Cl1 P1 Zn2 [I-42d, no. 122]
functional: r2SCAN shifted to the HSE06 gap
static index of refraction (electronic only): 2.32
high-frequency dielectric constant: 5.39
index of refraction n for 589 nm light: 2.45
birefringence Δn at long wavelengths: 0.076
birefringence (λ = 589 nm): 0.096
Abbe number V<sub>d</sub>: 13